DFT results

Task: estimate the DD-RSH-CAM result for interstitial As in zinc-blende ZnSe in F-43m.
Answer: distance from the As atom to its nearest neighbour, Zn (charge +1) 2.33 Å, distance from the As atom to its nearest neighbour, Se (charge 0) 2.34 Å and distance from the As atom to its nearest neighbour, Zn (charge -1) 2.32 Å

Q: What does r²SCAN give for an As-on-O substitution in wurtzite zinc monoxide?
A: The distance from the As atom to its nearest neighbour, Zn (charge -1) is 2.25 Å and the displacement of the As atom from the lattice site (charge -1) is 0.06 Å.